First-principles data

r²SCAN+rVV10 gives tetragonal P42/nmc Hf₀.₅Zr₀.₅O₂ with Ga and V substituting 9.38% and 9.38% of the cations, respectively (fully relaxed, single Hf₁₃Zr₁₃Ga₃V₃O₆₄ SQS) (remark: the tetragonal cell is distorted, and is tetragonal only on average) a Q_Bader(O), mean of -1.30 e.